First-principles data

Formula; Space group; System; Theory; Result
PdPtGeSi; Pm; -; DFT (r2SCAN); electronic density of states near the Fermi level (within about 0.2 eV) 0.231 states/eV per atom
ordered Cd0.25Hg0.75S; P3m1, #156; -; DFT (PBE); "ρ 6.562 g/cm³; average nearest-neighbour interatomic distance 2.584 Å; unit cell dimension a 4.226 Å; cell length c 13.79 Å; average distance from the Hg site to its 4 nearest neighbors 2.591 Å"
Hg11Ga4P4Cl16; C2/m, #12; uniaxially strained by -2% along [001]; DFT-LDA; average electron effective mass 0.50 mₑ
ordered AlP0.25As0.75; Pmm2, #25; ε_biax = +2% in the (001) plane; DFT (PBEsol); average electron effective mass 0.33 mₑ